- MoO2(acac)2 adsorbed on Mo(110) precovered with 1.7 acac per nm², 1.75 nm² cell, acac: acetylacetonate: rev-vdW-DF2 (remark: this method missed its lab check on clean surfaces; an adsorbed state may be short-lived; the search may have missed a lower arrangement of the layer) coverage-induced change in adsorption energy from the clean surface (positive if weaker) 0.56 eV
- Al(CH3)3 on Al/Ru(10-15) at an Al precoverage of 5.9 atoms/nm², supercell area of 1.35 nm²: r2SCAN+rVV10//rev-vdW-DF2 (remark: the same calculation in rev-vdW-DF2 missed its lab check on clean surfaces; an adsorbed state may be short-lived; it may split as it lands; the clean surface was searched harder than the layer) coverage-induced change in adsorption energy from the clean surface (positive if weaker) 0.80 eV